DFT results

We ran r2SCAN ΔSCF on an O atom (neighbours Zn at 2.00 Å (which has 5 O), Zn at 2.01 Å (4 O), Zn at 2.11 Å (5 O), Zn at 2.12 Å (4 O), In at 2.24 Å (6 O); 3.9 Å from the defect) at interstitial H (charge -1; as H on metal; nearest metals Zn at 1.6 Å, Zn at 1.7 Å, Zn at 2.9 Å, Zn at 3.2 Å and Zn at 3.2 Å) in amorphous In-Zn mixed oxide with a molar In-to-Zn ratio of 1:5 (remark: not checked against measurements; a learned potential made the glass; usually not the lowest form at this charge; includes a lasting rearrangement of the glass; without the cell's charged background, about 0.2 eV higher per unit of positive charge) and found that its O 1s core-level binding energy shift relative to the O average in the defect-free film is -0.17 eV.

When an O atom (bonded to 2 Si at 1.68 to 1.75 Å and 1 Hf at 2.20 Å; 4.4 Å from the defect's centre; 1.9 Å into the amorphous SiO2 from the SiO2/HfO2 interface nearest the channel's upper face) at an O vacancy (charge +2; 0.6 Å into the amorphous SiO2 from the SiO2/HfO2 interface nearest the channel's upper face) in a stack of HfO₂/SiO₂/(110) Si heterostructure is calculated with HSE06 ΔSCF (remark: atoms' shifts narrowly missed their lab check; one small model of the interface; includes a wider rearrangement of the stack), the defect-induced shift in the O 1s binding energy of the same atom is 2.86 eV.

We ran LAK ΔSCF on r2SCAN geometries on an O atom (bonded to 1 Al at 1.81 Å and 2 Hf at 1.96 to 2.12 Å; bonded to the added Al; 2.0 Å into the monoclinic HfO2(001) from the electrode's outer plane) at Al on Ta's site (0.3 Å outside the electrode's outer plane) in a stack of monoclinic-phase HfO₂(001) capacitor with TaN(001) electrodes (remark: atoms' shifts narrowly missed their lab check; one small model of the interface; the stack has a lower, rebuilt form; includes a wider rearrangement of the stack) and found that its defect-induced shift in the O 1s binding energy of the same atom is 1.00 eV.

When an O atom (bonded to 3 Hf at 2.01 to 2.15 Å; 2.7 Å from the defect's centre; 4.3 Å into the monoclinic HfO2(010) from the electrode's outer plane) at N on O's site (2.1 Å into the monoclinic HfO2(010) from the electrode's outer plane) in a stack of m-phase HfO₂(010) film between TiN(001) contacts with 3.7 added oxygen atoms per square nanometer is calculated with r2SCAN ΔSCF (remark: atoms' shifts narrowly missed their lab check; one small model of the interface; the shift's zero is unsure by a few tenths of an eV), the O 1s binding energy shift referenced to the average in defect-free monoclinic HfO₂(010) at 3–5.5 Å from the metal is -0.42 eV.

We ran HSE06 ΔSCF on r2SCAN geometries on an O atom (neighbours Ga at 1.80 Å (which has 4 O), Ga at 1.84 Å (3 O); 3.79 Å from the defect) at an O vacancy holding one H (charge -1; as H on metal; the missing O was bonded to 3 Ga; nearest metals Ga at 1.9 Å, Ga at 2.0 Å, Ga at 2.5 Å, Ga at 2.9 Å and Zn at 3.0 Å) in amorphous Ga-Zn oxide (Ga:Zn = 5:1) (remark: not checked against measurements; a learned potential made the glass; metals trap two of the electrons; includes a lasting rearrangement of the glass; without the cell's charged background, about 0.2 eV higher per unit of positive charge) and found that its O 1s core-level binding energy shift relative to the O average in the defect-free film is -1.65 eV.

When an O atom (bonded to 1 Si at 1.66 Å and 1 Al at 1.70 Å with an angle of 148°; 3.3 Å from the defect's centre; 1.2 Å into the amorphous Al2SiO5 from the interface at the N face (000-1) of GaN) at an N dangling bond (backed by three Ga) with O in place of the N (charge 0; 1.2 Å into the GaN from the interface at the N face (000-1) of GaN) in a stack of Al₂SiO₅/GaN(0001) is calculated with HSE06 ΔSCF (remark: atoms' shifts narrowly missed their lab check; one small model of the interface), the defect-induced shift in the O 1s binding energy of the same atom is -0.08 eV.

When an O atom (bonded to 1 H at 0.97 Å, 1 Si at 1.70 Å and 1 In at 2.23 Å; bonded to the added H; 0.6 Å into the amorphous SiO2 from the interface) at N on O's site with added H (charge +6; 0.2 Å into the amorphous InGaZnO4 from the interface) in a stack of bilayer model 2 of a-SiO₂ on top of a-InGaZnO₄ is calculated with r2SCAN ΔSCF on HSE06 geometries (remark: atoms' shifts narrowly missed their lab check; one small model of the interface; includes a wider rearrangement of the stack; an unsure alignment; includes this model's interface dipole), the ΔEB(O 1s) referenced to the average line position inside the a-InGaZnO₄ layer without the defect is 4.20 eV.

We ran r2SCAN ΔSCF on Zn on Ga's site next to a vacancy of O in β-Ga2O3 (C2/m) (charge -1, on the O site with 3 Ga at 1.84 to 1.94 Å and the Ga site with 6 O at 1.94 to 2.07 Å, atom: O with 3 Ga at 1.85 to 2.03 Å and 1 Zn at 2.06 Å, 2.1 Å from the defect) (remark: such values missed their lab check) and found that its O 1s core-level shift relative to the same site in the perfect crystal is -0.57 eV, its ΔEB(O 1s) relative to the perfect-crystal O site average is -0.46 eV, its initial-state component of the oxygen 1s XPS chemical shift, referenced to the same crystallographic site in the defect-free host is -0.61 eV and its screening contribution to the O 1s binding-energy shift with respect to the corresponding site in the pristine crystal is 0.04 eV.

We ran LAK ΔSCF on r2SCAN geometries on an O atom (of a hydroxyl; neighbours In at 2.23 Å (which has 5 O), In at 2.31 Å (5 O), In at 2.38 Å (5 O); H at 0.980 Å; 0.98 Å from the defect) at interstitial H (charge +1; as a hydroxyl; nearest metals In at 2.6 Å, In at 2.7 Å, In at 2.8 Å, In at 2.9 Å and In at 2.9 Å) in amorphous In2O3 (remark: a learned potential made the glass; without the cell's charged background, about 0.2 eV higher per unit of positive charge) and found that its O 1s core-level binding energy shift relative to the O average in the defect-free film is 1.74 eV.

We ran LAK ΔSCF on r2SCAN geometries on an O atom (neighbours Zn at 2.03 Å (which has 4 O), Zn at 2.03 Å (4 O), In at 2.12 Å (5 O), In at 2.21 Å (5 O)) in amorphous In-Zn oxide (In:Zn = 1:1) (defect-free, quenched sample 7) (remark: not checked against measurements; a learned potential made the glass) and found that its O 1s core-level binding energy shift relative to the O average in the defect-free film is 0.38 eV.

When an O atom (bonded to 1 H at 0.96 Å and 1 Si at 1.61 Å with an angle of 117°; bonded to the added H; 1.8 Å into the amorphous SiO2 from the interface) at interstitial H (charge +1; 2.3 Å into the amorphous SiO2 from the interface) in a stack of amorphous Al2O3 on amorphous SiO2 is calculated with r2SCAN ΔSCF on HSE06 geometries (remark: atoms' shifts narrowly missed their lab check; one small model of the interface; includes a wider rearrangement of the stack; includes this model's interface dipole), the ΔEB(O 1s) referenced to the average line position inside the a-Al₂O₃ layer without the defect is 0.94 eV.

We ran HSE06 ΔSCF on r2SCAN geometries on an O atom (neighbours Ga at 1.91 Å (which has 4 O), Ga at 1.98 Å (5 O), In at 2.28 Å (6 O), In at 2.32 Å (6 O)) in amorphous In-Ga mixed oxide with a molar In-to-Ga ratio of 2:1 (defect-free quenched configuration #7) (remark: not checked against measurements; a learned potential made the glass) and found that its O 1s core-level binding energy shift relative to the O average in the defect-free film is 0.77 eV.

When an O atom (bonded to 1 Zn at 1.95 Å and 2 In at 2.01 to 2.06 Å; 5.6 Å from the defect's centre; 4.5 Å into the amorphous InGaZnO4 from the other interface) at an O vacancy (charge 0; 6.3 Å into the amorphous InGaZnO4 from the interface) in a stack of a-HfO₂ on a-InGaZnO₄ is calculated with PBEsol ΔSCF on HSE06 geometries (remark: atoms' shifts narrowly missed their lab check; one small model of the interface; includes a wider rearrangement of the stack), the ΔEB(O 1s) referenced to the average line position inside the a-InGaZnO₄ layer without the defect is -0.79 eV, the initial-state O 1s CLS vs. the mean line of the defect-free a-InGaZnO₄ interior is -0.77 eV and the final-state term in ΔEB(O 1s), taking the interior mean of the defect-free amorphous InGaZnO₄ as zero is -0.02 eV.

We ran r2SCAN ΔSCF on Sc on Hf's site next to Sc on Hf's site in monoclinic HfO2 (P21/c) (charge 0, atom: O with 1 O at 1.49 Å, 2 Hf at 2.20 Å and 1 Sc at 2.26 Å, 2.3 Å from the defect) (remark: such values missed their lab check; less sure, as charge may have moved towards the hole) and found that its O 1s core-level shift relative to the same site in the perfect crystal is 2.81 eV, its ΔEB(O 1s) relative to the perfect-crystal O site average is 2.56 eV and its screening contribution to the O 1s binding-energy shift with respect to the corresponding site in the pristine crystal is 0.04 eV.

When an O atom (neighbours Ga at 1.93 Å (which has 3 O), Zn at 2.06 Å (5 O), In at 2.11 Å (6 O), In at 2.30 Å (6 O); 3.07 Å from the defect) at an O vacancy (charge 0; the missing O was bonded to 1 In, 1 Ga and 1 Zn; nearest metals Ga at 1.7 Å, Zn at 1.9 Å, In at 2.4 Å, Zn at 3.0 Å and Zn at 3.5 Å) in amorphous mixed oxide of indium, gallium and zinc in the atomic proportions 4:2:3 is calculated with LAK ΔSCF on r2SCAN geometries (remark: not checked against measurements; a learned potential made the glass), the O 1s core-level binding energy shift relative to the O average in the defect-free film is -0.32 eV.

When an O atom (bonded to 2 Si at 1.61 to 1.62 Å with an angle of 129°; 4.8 Å from the defect's centre; 6.1 Å into the amorphous SiO2 from the other interface) at interstitial H (charge -1; 5.2 Å into the amorphous SiO2 from the interface) in a stack of monoclinic-phase (001) HfO₂ on top of a-SiO₂ is calculated with r2SCAN ΔSCF on HSE06 geometries (remark: atoms' shifts narrowly missed their lab check; one small model of the interface; includes this model's interface dipole), the O 1s core-level shift relative to the mean binding energy inside the defect-free monoclinic HfO₂ is 1.14 eV.

We ran HSE06 ΔSCF on r2SCAN geometries on the In_Ga–O_N center in wurtzite GaN (charge +1, atom: O with 3 Ga at 2.00 to 2.02 Å and 1 In at 2.17 Å, part of the defect) (remark: such values missed their lab check) and found that its O 1s binding energy minus that of oxygen substituting for nitrogen in charge state +1 is -0.07 eV.

We ran r2SCAN ΔSCF on r2SCAN+rVV10 geometries on an O atom (bonded to C, and to Zn of the surface) of intact adsorbed acetic acid on bare zinc-blende ZnS(110) (surface coverage 0.82 nm⁻²) (remark: not checked against measurements) and found that its O 1s binding energy minus that of O bonded to C in gaseous AcOH is -0.11 eV, its initial-state term of ΔEB(O 1s) relative to O attached to C in AcOH gas is 1.71 eV and its final-state effect on the O 1s core-electron binding energy shift from O bonded to C in gaseous AcOH is -1.82 eV.

When an O atom (neighbours Zn at 2.18 Å (which has 4 O), In at 2.21 Å (6 O), In at 2.23 Å (5 O), In at 2.28 Å (6 O)) in amorphous In-Zn mixed oxide with a molar In-to-Zn ratio of 2:1 (defect-free quenched configuration #5) is calculated with HSE06 ΔSCF on r2SCAN geometries (remark: not checked against measurements; a learned potential made the glass), the O 1s core-level binding energy shift relative to the O average in the defect-free film is -0.14 eV.

We ran r2SCAN ΔSCF on the point defect Mo_Ti in rutile TiO₂ (P4₂/mnm, no. 136) (charge +2, atom: O with 1 Mo at 1.84 Å and 2 Ti at 2.10 to 2.12 Å, 1.8 Å from the defect) (remark: such values missed their lab check) and found that its EB(O 1s) − EB(O 1s, perfect crystal) is 0.58 eV, its O 1s BE shift due to initial-state effects, relative to the perfect lattice is 0.74 eV and its final-state contribution to the O 1s core-level shift relative to the perfect crystal is -0.16 eV.

When an O atom (bonded to 3 Hf at 1.99 to 2.17 Å; 0.2 Å from the defect's centre; 6.2 Å into the amorphous HfO2 from the interface) at an O vacancy (charge +2; 6.4 Å into the amorphous HfO2 from the interface) in a stack of amorphous HfO₂ film on a monolayer of WSe₂ is calculated with r2SCAN ΔSCF on HSE06+D3(BJ) geometries (remark: atoms' shifts narrowly missed their lab check; one small model of the interface; includes a wider rearrangement of the stack; an unsure alignment; atoms move off their sites; the defect has rebonded away from its first site), the defect-induced shift in the O 1s binding energy of the same atom is 0.39 eV.

When an O atom (neighbours Zn at 2.05 Å (which has 5 O), In at 2.14 Å (5 O), In at 2.17 Å (6 O), In at 2.17 Å (5 O); 3.39 Å from the defect) at an O vacancy (charge +2; the missing O was bonded to 3 In and 1 Zn; nearest metals Zn at 1.3 Å, In at 2.3 Å, In at 2.4 Å, In at 2.9 Å and Zn at 3.2 Å) in amorphous In-Zn mixed oxide with a molar In-to-Zn ratio of 5:1 is calculated with LAK ΔSCF on r2SCAN geometries (remark: not checked against measurements; a learned potential made the glass; includes a lasting rearrangement of the glass; without the cell's charged background, about 0.2 eV higher per unit of positive charge), the O 1s core-level binding energy shift relative to the O average in the defect-free film is 0.45 eV.

When the Al_Y–Si_Y center in cubic Y₂O₃ (Ia3̄, no. 206) (charge +1, on the Y site with 6 O at 2.28 Å and the Y site with 6 O at 2.25 to 2.33 Å, atom: O with 1 Si at 1.66 Å and 2 Y at 2.42 to 2.47 Å, 1.7 Å from the defect) is calculated with HSE06 ΔSCF on r2SCAN geometries (remark: such values missed their lab check), the EB(O 1s) − EB(O 1s, perfect crystal) is 0.79 eV.

When an O atom (in HO2; bonded to O, and to 3 La of the surface) of the adsorbed product of the step OH* + H2O2 → OOH* + H2O on hydroxylated h-La₂O₃(0001) with 10.0 OH nm⁻² (surface coverage 0.83 nm⁻²) is calculated with PBEsol ΔSCF on r2SCAN+rVV10 geometries (remark: not checked against measurements; one of several forms of this termination; the surface is metastable, as it has a lower form; the product may have lower forms; a little less sure, as it converged slowly), the O 1s binding energy shift relative to the O atom bonded to H and O in gas-phase H₂O₂ is -5.61 eV.